Calculated properties

At the r²SCAN + Boltzmann transport with electron-phonon scattering level, HfAg (P4/nmm) (remark: this method missed its lab check) shows a phonon-limited resistivity at 295 K (along a) of 14.8 μΩ cm, a phonon-limited resistivity at 295 K (along c) of 21.8 μΩ cm, a phonon-limited resistivity at 295 K (from the conductivity's mean over directions) of 16.6 μΩ cm and an electron mean free path at 295 K, as ρλ over the phonon-limited resistivity of 8.34 nm. At the r²SCAN + Boltzmann transport level, CaNi2P2 (I4/mmm, no. 139) (remark: this method missed its lab check) shows a phonon-limited resistivity at 295 K (along a) of 17.9 μΩ cm, a phonon-limited resistivity at 295 K (along c) of 9.34 μΩ cm and a phonon-limited resistivity at 295 K (averaged over directions) of 13.7 μΩ cm.